{"compound": "CHA-type SiO2 with 5 CF2 bridges", "method": "PBE-D3", "bulk modulus [GPa]": 31.3, "ε_static": 3.25, "D_calc [g/cm³]": 1.82}